RPBE on r2SCAN geometries gives $\mathrm{In_{Pd}}$ in Pd$_{2}$Si (dipalladium silicide) in P$\bar{6}$2m (lowest-energy inequivalent site, rich limits bounded by the elemental phases or spontaneous vacancy formation, competing compounds not considered) (remark: not checked against measurements) a defect formation energy of dissolved In, Pd-rich chemical potentials, bulk In reference of 1.24 eV and a defect formation energy of dissolved In, Si-rich chemical potentials, bulk In reference of 0.25 eV.

transition-state theory on ωB97M-V//r2SCAN+rVV10 gives the reaction SiH4(g) → SiH3* + H* (dissociative adsorption; SiH3 goes to the P atom and H to the In atom) at two bonded surface atoms (bare In and bare P) on clean (111)A surface of InP with 2×2 reconstruction (cell cross-section 1.80 nm² parallel to the surface) (remark: r2SCAN+rVV10 missed its lab check on barriers) a log rate (base 10, s⁻¹ per free site) with the gas at 1 Torr as the initial state, at 400 °C of -4.3, a log rate (base 10, s⁻¹ per free site) with the gas at 1 Torr as the initial state, at 550 °C of -2.9, a log rate (base 10, s⁻¹ per free site) with the gas at 1 Torr as the initial state, at 700 °C of -1.9, a log10 k (s⁻¹) for barrier crossing from the adsorbed state, 400 °C of 2.7 and a log10 k (s⁻¹) for barrier crossing from the adsorbed state, 550 °C of 4.2.

r2SCAN molecular dynamics gives the recoil ejection of AlF from the surface of reconstructed OH-terminated amorphous Al$_{2}$O$_{3}$ surface after OH-to-F exchange at 3.6 nm⁻² (AlF (bridging ligands included) given a 28.56 eV kick normal to and out of the surface, 4 Al-O and 1 F-Al bonds to the surface, Al lying 2.39 Å below the top atom, 1.11 nm² lateral cell, 0 K, one MD run) (remark: a learned potential made the glass) a potential energy change at 42.89 fs of 16.11 eV, a potential energy change at 51.81 fs of 16.44 eV, a potential energy change at 63.55 fs of 18.24 eV, a potential energy change at 74.8 fs of 19.17 eV and a potential energy change at 87.94 fs of 19.24 eV.

DD-PBE0 on HSE06 geometries gives $\mathrm{Sc_{Zr}}$-$\mathrm{Y_{Zr}}$ in baddeleyite (zirconium oxide) (charge -1, spin 1/2, about C1 symmetry, nucleus: Sc with 7 O at 2.08 to 2.28 Å, part of the defect, 2.15 Å from the atom with the most spin) (remark: not checked against measurements; this charge is never the stable one) a ⁴⁵Sc quadrupolar coupling constant C$_{Q}$ of 7.04 MHz.

ωB97X-D3(BJ) gives the product complex of the gas-phase ligand exchange Ir(hfac)(CO)2 + Al(CH3)3 → Ir(CH3)(CO)2 + Al(hfac)(CH3)2 (singlet; hfac: hexafluoroacetylacetonate) an Al-O bond distance (bond that forms during the reaction) of 1.87 angstrom and an Al-O Mayer bond order (bond formed by the reaction) of 1.33.

LDA predicts that m-ZrO$_{2}$ (space group P21/c) with substitutional La at 6.25% of cation sites and H at 3.12% of anion sites (no applied stress, one SQS realization with cell contents Zr$_{30}$La$_{2}$O$_{62}$H$_{2}$) (remark: not checked against measurements) has an energy above the polar orthorhombic phase (Pca2_1) of -11.5 meV per formula unit.

r2SCAN+rVV10//rev-vdW-DF2 gives the reaction Al(CH3CH(CH2)CH3)3Cl* + Co(tmeda)Cl* → Co(CH3CH(CH2)CH3)(tmeda)Cl* + Al(CH3CH(CH2)CH3)2Cl* on Al/Co-terminated CoAl(110) (tmeda: tetramethylethylenediamine) (remark: the same calculation in rev-vdW-DF2 missed its lab check; the energy of spin polarization is rev-vdW-DF2's; may be too high, as its change with spin is borrowed; only an estimate, as no saddle converged; the slab's lower magnetic state isn't used) an activation energy relative to the separately adsorbed reactants of 2.23 eV.

r2SCAN+rVV10//rev-vdW-DF2 predicts that I(ads) on Mo$_{3}$Si(110) (Si termination, N(CH$_{3}$)$_{2}$ precoverage 3.7 nm⁻²) (1.35 nm² of surface per periodic cell) (remark: the same calculation in rev-vdW-DF2 missed its lab check on clean surfaces; the search may have missed a lower arrangement of the layer) has a binding energy to the surface (negative if bound) of -2.53 eV and a weakening of adsorption relative to the clean surface (positive if weaker) of 0.02 eV.

r2SCAN predicts that a Si vacancy near the interface of pseudomorphic Ge on Si(001) (2.1 Å into the Si from interface 1, at a site bonded to 4 Si) (remark: one site in one model; shallow levels aren't counted; the defect moves or rebonds away from this site; a nearby site is lower) has a q(E$_{F}$ = E$_{VBM}$), Ge of -1 e and an equilibrium defect charge for the Fermi level at E$_{C}$ of Ge of -2 e.

r2SCAN gives $\mathrm{C_{O}}$-$\mathrm{Lu_{Hf}}$ in monoclinic hafnium dioxide (charge-state-specific ground-state geometry) (remark: the supercell may bias an open shell's anisotropy; not checked against measurements) a minimum principal component of the elastic dipole tensor for q = 0 (positive = expansive) of 4.1 eV, a second-largest principal component of the elastic dipole tensor for charge state 0 (positive if the defect expands the lattice) of 10.1 eV and a largest principal value of the elastic dipole tensor in charge state 0 (positive for lattice expansion) of 17.2 eV.

r2SCAN predicts that an O atom (bonded to 1 In and 2 Ga at 1.82 to 2.16 Å) in amorphous In-Ga-O with In:Ga = 2:1 (quenched structure 5, no defects) (remark: such values missed their lab check; a learned potential made the glass) has a ¹⁷O quadrupolar coupling constant C_Q of 5.57 MHz and a quadrupole asymmetry parameter η of 0.78.

HSE06 gives the oxygen vacancy (V_O) with adjacent aluminum-for-hafnium substitution (2 Al for 2 Hf) near the interface of amorphous In$_{2}$O$_{3}$ with amorphous HfO$_{2}$ (in the amorphous HfO$_{2}$, 2.0 Å away from interface 1) (remark: one site in one model; a metastable level; a nearby site is lower; a lower state of another sort isn't counted; includes a wider rearrangement of the stack; this method missed its lab check) a (+1/0) charge transition level above the a-In$_{2}$O$_{3}$ VBM of 1.43 eV.

r2SCAN predicts that nitrogen vacancy near the Si$_{3}$N$_{4}$/GaN(1$\bar{1}$00) interface (1.6 Å from interface 2 on the GaN side, site with 4 Ga neighbors) (remark: one site in one model; shallow levels aren't counted) has a preferred charge state in the p-type limit (Fermi level at the GaN VBM) of 1 e and a thermodynamically stable charge state at E$_{F}$ = E$_{CBM}$ in GaN of 0.00 e.

PBEsol on HSE06 geometries gives a vacancy of Ge next to interstitial H in diamond-cubic Ge in Fd-3m (at the measured lattice, charge -2, spin 1/2, about Cs symmetry) (remark: probably depends on the cell's size; sensitive to the k-mesh) a total net spin on germanium atoms of 0.98 electrons and a total net spin on hydrogen atoms of 0.02 electrons.

harmonic transition-state theory on RPBE//rev-vdW-DF2 gives the surface reaction CHCCHC_ads → CCHCC_ads + H_ads on single-crystal Ir(100) a base-10 logarithm of the forward reaction rate constant in s⁻¹ at 200 °C of 2.6, a base-10 logarithm of the forward reaction rate constant in s⁻¹ at 300 °C of 4.5, a base-10 logarithm of the forward reaction rate constant in s⁻¹ at 400 °C of 5.8 and a log10 of the reverse rate constant in s⁻¹ at 300 °C, per site at unit coverages of 7.0.

ωB97M-V/C-PCM//B3LYP-D4 gives aqueous Sc-O scission with HF$_{2}$⁻ as the etching species (ScCl$_{2}$(H$_{2}$O)-OSc(OH)$_{2}$(H$_{2}$O) cluster for Sc$_{2}$O$_{3}$) (3 additional explicit water molecules, 1 M etchant, pathway in which the metal first binds the incoming group) (remark: this method missed its lab check; the metal has fewer neighbors than in many solids, so may react far more easily than its film; the metal may hold too few waters; ωB97M-V's barriers on metals are below measured ones; forms with a further bridge, which can be much lower, were left out) a Gibbs free energy barrier at 25 °C (largest rise from the reactants or any preceding minimum) of 66.8 kJ/mol and a log10 of the per-bond transition state theory rate in s⁻¹ at 25 °C in 1 M etchant of 1.1.

rev-vdW-DF2 predicts that the Al(CH$_{3}$)$_{2}$Cl* → Al(CH$_{3}$)$_{2}$* + Cl* step on Al-terminated Al$_{3}$Ta(110) at a N(CH$_{3}$)$_{2}$ precoverage of 3.6 nm⁻² (1.4 nm² of surface per periodic cell) (remark: this method missed its lab check on clean surfaces' barriers; the layer rearranges into a higher form than its reference, and a lower one may exist; the clean surface's value is doubtful) has a difference in gas-referenced transition-state energy between the covered and clean surfaces (covered − clean) of 0.85 eV.

r2SCAN predicts that $\mathrm{V_{S}}$-$\mathrm{H_{i}}$ in zincblende zinc(II) sulfide in F$\bar{4}$3m (in the q = +1 charge state) (remark: such values missed their lab check, which had only other elements) has an initial-state Zn 2p core-level binding-energy shift relative to the perfect crystal, averaged over 2 atoms 1.9 Å from the defect center of 0.54 eV, an initial-state Zn 2p core-level binding-energy shift relative to the perfect crystal, averaged over 2 atoms 3.1 Å from the defect center of 1.01 eV, a mean S 2p BE shift vs. defect-free bulk in the initial-state approximation (4 atoms 3.6 Å from the defect centre, lower-valued of 2 groups at this distance) of 0.32 eV, a S 2p BE(defective) − BE(pristine), initial state only, 2-atom mean for the higher-valued of 2 kinds of site at 3.6 Å from the defect centre of 0.41 eV, an initial-state ΔBE(S 2p) vs. defect-free crystal (single atom at r = 3.9 Å from defect center) of 0.53 eV and an initial-state S 2p core-level binding-energy shift relative to the perfect crystal, averaged over 4 atoms 4.1 Å from the defect center of 0.57 eV.

HSE06 on r2SCAN+rVV10 geometries gives calcium- and silicon-codoped wurtzite Al$_{0.75}$Sc$_{0.25}$N, with 4.17% and 4.17% of cation sites occupied, respectively (0 GPa, one Al$_{32}$Sc$_{12}$Si$_{2}$Ca$_{2}$N$_{48}$ quasirandom supercell, lowest of the unconstrained ferroelectric switching paths found, 48 formula units) (remark: not checked against measurements) a polarisation switching barrier of 72.9 meV per formula unit.

r2SCAN gives C at a vacancy trap on the N sublattice of WN (tungsten mononitride) in Pm$\bar{3}$m (remark: not checked against measurements) a log10 of the vacancy concentration per host atom required to trap 50% of the C at 100 °C of -15.5, a log10 of the vacancy concentration per host atom required to trap 50% of the C at 400 °C of -8.9 and a log10 of the vacancy concentration per host atom required to trap 50% of the C at 800 °C of -5.9.

r2SCAN+rVV10//rev-vdW-DF2 predicts that the reaction Mo(CH2CHCH2)Cp(CO)2* → Mo(CH2CHCH2)Cp(CO)* + CO* on Mo(110) precovered with 11.4 O per nm² (1.75 nm² cell) (remark: the same calculation in rev-vdW-DF2 missed its lab check on clean surfaces' barriers; the layer rearranges into a higher form than its reference, and a lower one may exist; the layer has a lower arrangement that the search missed; only an estimate, as no saddle converged) has a forward activation barrier from the adsorbed reactant of 1.12 eV.

r2SCAN + T-matrix and Boltzmann transport gives $\mathrm{Cu_{Si}}$ in 4H-carborundum (4H phase, 1×10²⁰ cm⁻³ defects on Si h sites, charge state -2, 1 unpaired spin each, without free-carrier scattering, orientationally averaged) (remark: this method missed its lab check on dopants that give free carriers; leaves out scattering by the defect's spin or reorientation; rough, as its electronic state depends on the k-points; sensitive to a small gap between the defect's levels) a lattice thermal conductivity κ$_{L}$ at room temperature in the mass-only approximation for defect scattering of 254 W/mK.

rev-vdW-DF2 predicts that the reaction Si3H8* → SiH3SiH2SiH2* + H* on Si-terminated tetragonal WSi2(112) precovered with 9.6 Si per nm² (1.24 nm² cell) (remark: this method missed its lab check on clean surfaces' barriers; the surface itself rearranges) has an activation barrier for the back reaction starting from separately adsorbed products of 1.26 eV.

RPBE//r2SCAN+rVV10 gives the removal of one surface atom as NbO2(g) on O-adsorbed Nb(110) (θ = 26.1 O/nm², initially adsorbate-free surface) (simulation cell with a 0.92 nm² cross-section parallel to the surface) (remark: not checked against measurements; a rebuilt layer, which a real surface needn't reach; an upper bound) an E$_{removal}$ (easiest site found, any ligands from the surface) of 7.90 eV.

harmonic transition-state theory on r2SCAN+rVV10//rev-vdW-DF2 gives the SiFCH$_{3}$* fragmentation step giving CH$_{3}$* + SiF* on a CoSi$_{2}$(110) slab with an Co/Si mixed termination (remark: the same calculation in rev-vdW-DF2 missed its lab check on barriers) a base-10 logarithm of the forward reaction rate constant in s⁻¹ at 200 °C of 2.3, a base-10 logarithm of the forward reaction rate constant in s⁻¹ at 300 °C of 4.0, a base-10 logarithm of the forward reaction rate constant in s⁻¹ at 400 °C of 5.3 and a log10 of the reverse rate constant in s⁻¹ at 300 °C, per site at unit coverages of 1.9.

transition-state theory on RPBE with PBEsol's prefactor gives a lone Ti adatom on stepped Pt(111) at the B step (triangular microfacet) (remark: the same calculation in r2SCAN+rVV10 missed its lab check on barriers; the adatom is metastable, as it's lower once it enters or rearranges the surface; the program warned about an electronic state; the prefactor is assumed, and may be tenfold off; only a scale, as the barrier is under 3 kT) an exchange rate per path for step descent at 25 °C of 2.1e+11 s⁻¹, an exchange rate per path for step descent at 100 °C of 3.8e+11 s⁻¹, an exchange rate per path for step descent at 250 °C of 7.5e+11 s⁻¹ and an exchange rate per path for step descent at 400 °C of 1.1e+12 s⁻¹.

PBEsol predicts that the band of the antisymmetric W-F stretch of F bonded to W (one mode per cell) at the reacting site before the step WF4* → WF3* + F* (earlier: WF6 dissociates at its bond to F, then the fragment gives F to the face) on Ru(0001) (clean) (cell covering 1.0 square nanometres) (remark: not checked against measurements) has an out-of-plane IR intensity per cell of 0.4 km/mol.

PBE0-D3(BJ)/SMD//B3LYP-D4 predicts that the aqueous oxidation of the Ge-Ge bond of Ge(OH)2-Ge on an edge of a ten-atom cage cut from germanium and capped with H, as on a (100) face (a cluster model of germanium) by H2O2 (+3 explicit H₂O, c(etchant) = 1 mol/L, stepwise oxidation, alternative to the most favorable path found) (remark: this method missed its lab check; ωB97M-V's barriers for Ge and SiGe are far above those from measured etch rates) has a Gibbs free energy barrier at 25 °C (largest rise from the reactants or any preceding minimum) of 124.0 kJ/mol.

ωB97M-V/SMD//B3LYP-D4 gives the second intermediate (Int2) in aqueous HF/H$_{3}$O⁺ cleavage of the Ti-O bond in the Ti(OH)F$_{2}$-OTi(OH)$_{3}$ TiO$_{2}$ cluster model (3 further explicit waters, etchant at 1 mol/L, its parts already together, a path on which the metal first binds the new group; at this point: with the bond whole and a new group other than water on the metal) a Wiberg bond order between the central Ti and the leaving O of 0.44, a q$_{IAO}$(central Ti) of 1.62 e and a charge of the departing O atom in the intrinsic atomic orbital basis of -0.78 e.

B3LYP-D4/C-PCM predicts that the second intermediate in the aqueous cleavage of the Si-N bond of Si(NH2)F2-NHSiH3 (a cluster model of silicon nitride) by HF with H3PO4 (3 further explicit waters, etchant at 1 mol/L, its parts already together, associative path; at this point: adduct) has a d(Si–N) for the bond to the leaving group of 1.823 angstrom, a Si-O bond length (entering group) of 1.839 angstrom and an entering group–reaction centre–leaving group bond angle of 93 deg.

HSE06 gives $\mathrm{Pt_{B}}$ in cubic boron nitride (remark: a charge may not be stable) a lowest value of q among the stable charge states of -3 e.

r2SCAN predicts that $\mathrm{As_{N}}$ in 2H-aluminium nitride (total magnetic moment 1 μB for q = +3 and 2 μB for q = +2) (remark: the spin is unsure; a lower electronic state was found; one charge would lose its carrier to a band; such energies were too low in their lab check) has a vertical photoluminescence energy for electron capture at charge +3 of 2.62 eV and a vertical hole photoionization energy of the defect in charge state +3 of 2.29 eV.